| compound | space group | method | remark | relative energy E_rel (reference: Pnnm structure) [meV per atom] |
|---|---|---|---|---|
| CoSb2 | Pa-3 | DFT (PBE) | doubtful: it includes the strain energy of another functional's geometry | 142.7 |